Simulation summary

neutral Bi atom interacting with a second neutral Bi atom in vacuum, lowest state found, head-on (180° c.m. scattering), c.m. energies | scalar-relativistic ωB97M-V (remark: not checked against measurements; lacks spin-orbit coupling, which matters here) | classical turning point at 1 eV 2.145 Å | classical turning point at 3 eV 2.057 Å | classical turning point at 10 eV 1.876 Å | classical turning point at 30 eV 1.644 Å | classical turning point at 100 eV 1.357 Å
Al-substituted m-phase HfO2 (P21/c) with an Al cation fraction of 12.5% and a compensating O-vacancy fraction of 3.12%, epitaxial constraint: polar phase (001), biaxial strain 0%, orientation of lowest energy for this phase, 1 SQS, Hf28Al4O62 | r2SCAN (remark: not checked against measurements) | mean static dielectric constant at fixed strain 18.2 | zero-frequency out-of-plane permittivity, strain-clamped, with the long axis along the film normal and an in-plane twofold axis 14.9 | ε_∞ (mean) 4.41 | lowest principal clamped static permittivity ε^S 14.8 | intermediate principal static dielectric constant (strain-clamped) 18.6 | maximum principal value of the clamped static dielectric tensor (constant strain) 21.2
gaseous Ru(Me-amd)2(CO)2⁻, doublet, anion of: dicarbonylbis(N,N'-dimethylacetamidinato)ruthenium | ωB97X-D3(BJ) | minimum N-Ru-N angle 56 degrees | widest angle at ruthenium between two Ru–N bonds 126 degrees
CHCHC adsorbed on the Ru(0001) surface precovered with 11.8 × 10^14 O atoms/cm², 1.02 nm² of surface per periodic cell | optB88-vdW//rev-vdW-DF2 (remark: the same calculation in rev-vdW-DF2 missed its lab check on clean surfaces; the layer rearranges into a higher form than its reference, and a lower one may exist) | E_f (vs. CH4(g), H2(g)) 4.52 eV | change in E_ads with respect to the pristine surface (positive = less strongly bound) 1.83 eV
three-coordinated Si bonded to one Ge, one O and one Si near the interface of HfO2/SiO2 on Si0.75Ge0.25(001) biaxially strained to Si, 0.6 Å into the Si0.75Ge0.25 from interface 1, the upper (001) face of Si0.75Ge0.25 against SiO2, total charge +1, reaction: Si-H + H on an anion → bare Si + H2 | r2SCAN (remark: one path at one site in one model; the reactants have a lower arrangement; the same calculation in HSE06 missed its lab check) | E_TS − E_IS 0.17 eV | total-energy change from initial to final state -0.13 eV
the gas-phase dissociation Ru(allyl)I(CO)2 → RuI(CO)2 + allyl | r2SCAN-D4//ωB97X-D3(BJ) (remark: not checked against measurements) | bond dissociation energy (BDE) at 0 K 2.33 eV
perovskite BaTiO3:Ca (3 Ca_Ba per 8 f.u.), single quasirandom atomic arrangement, relaxed to σ_ij = 0 | HSE06 on r2SCAN+rVV10 geometries (remark: not checked against measurements; the perovskite cell's tilts and polarity may come from its cation order) | energy of formation from the perovskites, 0.625 BaTiO3 + 0.375 CaTiO3 119.1 meV per formula unit
SiHCl* dissociation to SiH* + Cl* over the hexagonal MoSi2(10-11) surface with Si termination | RPBE//rev-vdW-DF2 (remark: not checked against measurements) | reaction energy with each species adsorbed separately -0.35 eV